Co3Tb2Si5 in C2/c was studied in r2SCAN (remark: 4f levels left out), where its theoretical band gap equals 0.00 eV.
Within r2SCAN, the (001) surface of Sr2Cu2S3 in C2/m (ending in S over Cu, from the bulk band edges) is found to have an ionization potential of 4.11 eV.